Relaxed structures from a DFT study of the reaction Si-H* + PO(OMe)3 → Si-PO(OMe)2* + MeOH (ligand exchange on a hydrogen-ended surface) on Si(100)-(2×1), with one H on each dimer atom

They can include metastable forms, forms that only their symmetry keeps from distorting, and reference structures, such as a clean host or a free molecule. Many lattices were held, and may come from another functional. Learned potentials proposed many of the starting structures, and made any amorphous part.

A slab (2 C, 29 H, 3 O, 1 P and 56 Si atoms), relaxed in r2SCAN+rVV10 with the first 32 atoms held:
91
Lattice="10.8715 0 0 0 10.8715 0 0 0 30" pbc="T T F"
H 0.806 0.806 6.006
H 6.239 0.804 6
H 1.912 1.912 6.006
H 7.35 1.914 6
H 3.524 3.524 6.006
H 8.957 3.522 6
H 4.63 4.63 6.006
H 10.068 4.632 6
H 0.804 6.239 6
H 6.242 6.242 6.006
H 7.348 7.348 6.006
H 1.914 7.35 6
H 3.522 8.957 6
H 8.959 8.959 6.006
H 4.632 10.068 6
H 10.066 10.066 6.006
Si 0 0 6.928
Si 5.436 0 6.928
Si 2.718 2.718 6.928
Si 8.154 2.718 6.928
Si 0 5.436 6.928
Si 5.436 5.436 6.928
Si 2.718 8.154 6.928
Si 8.154 8.154 6.928
Si 4.077 1.359 8.287
Si 9.513 1.359 8.287
Si 1.359 4.077 8.287
Si 6.795 4.077 8.287
Si 4.077 6.795 8.287
Si 9.513 6.795 8.287
Si 1.359 9.513 8.287
Si 6.795 9.513 8.287
Si 8.13 0.023 9.643
Si 5.458 2.695 9.643
Si 10.848 2.741 9.643
Si 8.177 5.414 9.64
Si 2.696 5.458 9.644
Si 0.023 8.129 9.642
Si 5.414 8.177 9.644
Si 2.745 10.848 9.638
Si 1.369 1.36 10.907
Si 4.079 4.076 10.92
Si 6.794 6.791 10.917
Si 9.512 9.511 10.915
Si 6.794 1.36 11.084
Si 9.506 4.076 11.081
Si 1.359 6.795 11.083
Si 4.075 9.514 11.083
Si 0.013 0 12.214
Si 2.717 2.718 12.234
Si 5.445 5.426 12.236
Si 8.154 8.151 12.231
Si 5.426 0.008 12.485
Si 8.146 2.721 12.485
Si 10.867 5.434 12.478
Si 2.719 8.155 12.483
Si 9.601 1.287 13.688
Si 3.997 1.443 13.737
Si 1.425 3.998 13.719
Si 6.715 4.143 13.744
Si 4.154 6.715 13.714
Si 9.432 6.864 13.724
Si 6.851 9.428 13.716
Si 1.281 9.591 13.721
Si 2.2 0.511 14.943
Si 0.494 2.21 14.943
Si 3.214 4.932 14.928
Si 7.65 5.931 14.95
Si 5.945 7.628 14.942
Si 10.368 8.649 14.942
Si 8.677 10.355 14.87
Si 4.917 3.236 14.961
H 2.574 0.129 16.34
H 0.108 2.593 16.332
H 2.832 5.321 16.319
H 8.029 5.57 16.346
H 5.561 7.994 16.336
H 10.727 8.298 16.346
H 5.246 2.897 16.37
H 5.38 10.639 16.368
O 7.704 1.865 16.635
P 8.122 0.46 16.828
C 5.646 10.764 17.424
O 7.037 10.468 17.639
O 9.423 0.228 17.715
H 5.424 0.916 17.73
H 5.082 10.05 18.022
H 9.387 2.019 18.788
C 9.536 0.951 18.96
H 10.544 0.766 19.328
H 8.801 0.578 19.676
